Simulation summary

At the PBEsol level, Nb4RuAlC2 (space group P-3m1) shows a near-Fermi-level density of states (DOS, window half-width ≈ 0.4 eV) of 0.493 states/eV per atom. According to rev-vdW-DF2, ordered Hf0.2Zr0.8N (space group R-3m) has a near-Fermi-level density of states (DOS, window half-width ≈ 0.4 eV) of 0.321 states/eV per atom. According to WC, a substitutional P impurity at the O site (P_O) in Ba2CuO2Se (space group P4/mmm) (1 in every 8 substituted) (remark: doubtful) has a near-Fermi-level density of states (DOS, window half-width ≈ 0.4 eV) of 0.318 states/eV per atom. According to r2SCAN, a neutral N vacancy (V_N) (next to 3 Hf and 3 Ti) in HfZrTiN3 (space group P3m1) (24 atoms/cell) has a near-Fermi-level density of states (DOS, window half-width ≈ 0.4 eV) of 0.372 states/eV per atom. At the PBEsol level, a substitutional Hf impurity at the Nb site (Hf_Nb) in NbWSi4 (space group C2/m) (doped with 25% hafnium and biaxially strained by -3% in the (001) plane (tetragonal {101})) shows a near-Fermi-level density of states (DOS, window half-width ≈ 0.4 eV) of 0.255 states/eV per atom. According to revPBE, a substitutional Sb impurity at the Sn site (Sb_Sn) (next to 6 As) in ordered SnAs0.75P0.25 (space group Pm-3m) (1 in every 16 substituted) has a near-Fermi-level density of states (DOS, window half-width ≈ 0.4 eV) of 0.354 states/eV per atom. At the r2SCAN level, CoRuSi4 (space group P4/mmm) shows a near-Fermi-level density of states (DOS, window half-width ≈ 0.4 eV) of 0.381 states/eV per atom and a largest normal-mode wavenumber at the simulation cell's Brillouin-zone center of 442.5 cm⁻¹. According to PBE, a substitutional Ge impurity at the Ga site (Ge_Ga) in Pt6GaBi (space group P4/mmm) (1 in every 4 substituted) has a near-Fermi-level density of states (DOS, window half-width ≈ 0.4 eV) of 0.528 states/eV per atom. At the PBEsol level, a neutral Mo vacancy in TaWMoN3 (space group R3) (24-atom cell) shows a near-Fermi-level density of states (DOS, window half-width ≈ 0.4 eV) of 0.269 states/eV per atom. According to WC, Mo3Sb7 (trimolybdenum heptaantimonide) (space group Im-3m) (remark: doubtful) has a near-Fermi-level density of states (DOS, window half-width ≈ 0.4 eV) of 0.719 states/eV per atom. At the LAK level, PbGe7 (space group P3m1) (remark: doubtful) shows a near-Fermi-level density of states (DOS, window half-width ≈ 0.4 eV) of 0.084 states/eV per atom. According to PBEsol, Pt6CoIrSi8 (space group Cm) has a near-Fermi-level density of states (DOS, window half-width ≈ 0.4 eV) of 0.240 states/eV per atom and a mixing energy relative to Pt3IrSi4 and Pt3CoSi4 in the Cm structure of 3.405 meV/atom. At the r2SCAN level, a substitutional vanadium impurity at the Ta site (site 1 of 5) in Ta5NbN6 (space group Pm) (1 in every 10 substituted) shows a near-Fermi-level density of states (DOS, window half-width ≈ 0.4 eV) of 0.129 states/eV per atom. At the PBEsol level, a substitutional vanadium impurity at the Cr site in CrMnSb2 (space group Pnnm) (with 12.5% vanadium) shows a near-Fermi-level density of states (DOS, window half-width ≈ 0.4 eV) of 0.638 states/eV per atom, a total spin moment per cell of 42.42 μ_B and a highest spin moment of any atom of 2.946 μ_B. At the r2SCAN level, a substitutional Mg impurity at the Ag site (Mg_Ag) (site 3 of 3) in Ag3Sb (space group Pmm2) (with 4.17% magnesium) (remark: doubtful: the cells may differ in a second way, such as a distortion that only some of them made, so their differences needn't come from the stated change) shows a near-Fermi-level density of states (DOS, window half-width ≈ 0.4 eV) of 0.294 states/eV per atom. According to r2SCAN, HfNbCN (space group R3m) has a near-Fermi-level density of states (DOS, window half-width ≈ 0.4 eV) of 0.308 states/eV per atom.